monoclinic SrPd2P3 in P2_1/c | r2SCAN meta-GGA | volume 21.7 Å3/atom
tetragonal MnGaAlSe4 in I-4 | r2SCAN+rVV10 | computed direct band gap deformation potential ∂Eg,dir/∂ln V 1.24 eV | normalized volume derivative of the magnetic moment, (V/M)(dM/dV) 0.05 | K 41.0 GPa